First-principles data

We ran r²SCAN on HSE06 geometries on Co on La's site in hexagonal La2O3 in P-3m1 (charge +1, spin 5/2, about C3v symmetry, nucleus: Co with 4 O at 1.79 to 1.84 Å, part of the defect and with the most spin) and found that its atomic spin population (Voronoi partitioning) is 3.132 electrons.

When an ordered monolayer of the carboxylic acid C12H24O2 (R-COOH → RCOO* + ½ H2, R = undecyl) on clean Pt(111) is calculated with rev-vdW-DF2 (remark: not checked against measurements; a small difference, which magnifies errors), the ΔE per added molecule (3.75 → 4.28 molecules/nm², ΔE < 0 favorable) is -0.9 eV and the ΔE per added molecule (4.28 → 5.00 molecules/nm², ΔE < 0 favorable) is -1.1 eV.

We ran r²SCAN+rVV10 on initially bare tetragonal SrTiO3(001), TiO2-ended, after adsorbing 14.9 HF per nm² (1.21 nm² cell) (remark: a rebuilt layer, which a real surface needn't reach; from a provisional projection) and found that its mean ICOHP of the intact back bonds to Sr, Ti before the modification (surface O bonded to 1 H of the added atoms) is -2.64 eV and its mean ICOHP of the intact back bonds to Sr, Ti after the modification (surface O bonded to 1 H of the added atoms) is -1.60 eV.

When a substitutional Sb at the Si dangling-bond position (2 Si + 1 O back bonds) near Al2O3/Si(001) (distance from interface 2 0.6 Å, within Si, underside (001) face adjoining Al2O3) is calculated with HISS (remark: one site in one model; not checked against measurements), the passivation reaction energy (negative if exothermic) exchanging atoms with rhombohedral Sb and Si (Fermi level at mid-gap of Si) is -0.61 eV.

We ran RPBE//r²SCAN+rVV10 on the ligand transfer F* + AlCl(CH3)2 → Cl* + AlF(CH3)2, which hands Cl to a top Zn atom (originally bonded to 5 F; already with 1 Cl in place of as many F) on ZnF2 (110) (1.65 nm² surface cell) (remark: not checked against measurements) and found that its energy of the separated products relative to the separated reactants, in the most stable surface configuration found is -0.18 eV.

When vacancy-assisted Hf migration in WSi2 in I4/mmm (occupying the W lattice site, associated with a missing W atom) is calculated with r²SCAN (remark: not checked against measurements; an upper bound; activation energies built on it missed their lab check), the barrier to migration parallel to the (001) plane is 6.99 eV, the upper limit on the migration energy for diffusion in all three dimensions is 9.68 eV and the highest saddle-point energy for solute jumps, relative to the most stable solute–vacancy pair is 5.06 eV.

When the F(O)-Si(Hf) complex in monoclinic HfO2 in P2_1/c (charge 0, spin 1/2, on the O site with 3 Hf at a mean 2.08 Å, about C1 symmetry, nucleus: O with 1 Si at 1.72 Å and 2 Hf at 2.12 to 2.13 Å, 1.72 Å from the atom with the most spin) is calculated with HSE06, the a_iso(¹⁷O) is -34.5 MHz, the anisotropic ¹⁷O hyperfine coupling constant b (A∥ = a + 2b) is -8.14 MHz, the atomic spin population (Voronoi partitioning) is 0.049 electrons, the net s-electron spin within the atom's projector augmented-wave sphere is 0.004 electrons and the Np↑ − Np↓ in the atom's PAW sphere is 0.036 electrons.

We ran PBE0-D3(BJ)//ωB97X-D3(BJ) on an intermediate species in the vapor-phase ligand exchange of MoHF5 with BH3 producing MoH2F4 and BH2F (S = 0, old bonds retained and new bonds formed, not on the reaction path) (remark: not checked against measurements) and found that its ΔH_298 with respect to the isolated reactants is -78.0 kJ mol⁻¹.

When wz-AlN containing Mg and Hf at overall cation-site fractions of 25% and 25%, with the dopants filling consecutive (0001) cation layers in turn (mechanically free, Al24Mg12Hf12N48 cell, homogeneous polarity inversion along the layered hexagonal pathway) is calculated with HSE06 on r²SCAN+rVV10 geometries (remark: not checked against measurements), the polarisation switching barrier is 47.8 meV per formula unit.

When an ordered monolayer of the aminosilane C12H29NSi (O-H* + R-SiMe2(NMe2) → O-SiMe2R* + HNMe2, R = octyl) on 4H-SiC(0001) slab whose top Si atoms each carry one OH (surface density 2.44 molecules per nm², 1 in each cell) is calculated with rev-vdW-DF2 (remark: this kind of calculation missed its lab check; on the hexagonally stacked one of this polytype's two terraces; such tilts were far too large), the tilt angle of the tails relative to the surface normal is 54 °.

We ran r²SCAN on BeSe in F-43m (stretched along [100], otherwise unconstrained) (remark: this method missed its lab check; in r2SCAN an instability sets in before the peak) and found that its ideal strength in tension (first peak of the true stress vs. strain curve) is 36.7 GPa and its normalised ideal strength σid/E is 0.351.

We ran r²SCAN on ZrB2 in P6/mmm (in the AlB2 structure) and found that its q_Bader(Zr), 12-fold B-coordinated site is 1.61 e.

When a Ga atom (neighbours O at 1.85, 1.87 and 1.87 Å; H at 1.61 Å; nearest metal Zn at 2.87 Å; 1.61 Å from the defect) at an O vacancy holding one H (charge +1; as H on metal; the missing O was bonded to 2 Ga and 2 Zn; nearest metals Zn at 1.7 Å, Ga at 1.9 Å, Ga at 2.3 Å, Zn at 2.4 Å and Ga at 3.4 Å) in amorphous 1:3:2 indium-gallium-zinc oxide is calculated with r²SCAN (remark: such values missed their lab check; a learned potential made the glass), the C_Q(⁷¹Ga) is 13.9 MHz and the η (EFG) is 0.39.

When Cu on Ge's site in rutile GeO2 in P42/mnm (charge +1, spin 2, about C2v symmetry, nucleus: O with 2 Ge at 1.83 to 1.87 Å and 1 Cu at 1.90 Å, 1.9 Å from the atom with the most spin, mean of 2 alike) is calculated with DD-PBE0 on HSE06 geometries, the a_iso(¹⁷O) is -16.7 MHz, the anisotropic ¹⁷O hyperfine coupling constant b (A∥ = a + 2b) is -7.40 MHz, the nuclear quadrupole coupling constant of ¹⁷O is 8.77 MHz and the atomic spin population (Voronoi partitioning) is 0.167 electrons.

When S(i) in TiC in Fm-3m (S on the C site with the host atom pushed off it, p(S2) = 1 bar, assuming no compound formation) is calculated with r²SCAN (remark: not checked against measurements; the lowest interstitial has a host atom off its site, which may take a high barrier to reach; in the undisturbed crystal it would dissolve less, bind to vacancies much more strongly and perhaps move faster), the log₁₀ solubility of S (S/host atomic ratio) at 100 °C is -38.0, the log₁₀ solubility of S (S/host atomic ratio) at 400 °C is -22.9 and the log₁₀ solubility of S (S/host atomic ratio) at 800 °C is -15.8.

We ran r²SCAN on a Ga atom (neighbours O at 1.85, 1.93, 1.97 and 1.98 Å; nearest metal Ga at 2.68 Å; 2.09 Å from the defect) at an O vacancy holding one H (charge 0; as H on metal; the missing O was bonded to 4 Ga; nearest metals Ga at 1.7 Å, Ga at 2.0 Å, Ga at 2.1 Å, Ga at 2.1 Å and Ga at 3.3 Å) in non-crystalline In-Ga oxide of metal composition In:Ga = 1:2 (remark: a learned potential made the glass; this form is never the stable one in HSE06) and found that its s-channel spin population in the atom's projector augmented-wave sphere is 0.041 electrons, its np↑ − np↓ within the atomic PAW sphere is 0.057 electrons and its d-projected spin population within the atomic PAW sphere is 0.019 electrons.